DFT results

Compound; Space group; System; Functional; Remark; Result
Cr2SnC; R3m; -; rMS-RPBEl; -; net magnetic moment μ 1.08 Bohr magnetons per atom
Mn4FePtNi4; P4/m; -; LDA; without LO-TO splitting; highest optical phonon frequency at Γ 299 cm⁻¹
CaMg2CdTe3Se; Cmcm; -; HSE06; -; formation energy per atom -1.07 eV per atom
Sc3Cd2In; P4/mmm; biaxial ε∥ = +2.4%, (100) plane; r2SCAN; -; "N(E) within ~0.2 eV of EF 0.854 states/eV per atom; E_strained − E_unstrained 4.885 meV per atom; mean in-plane stress (negative in compression) 1.587 GPa"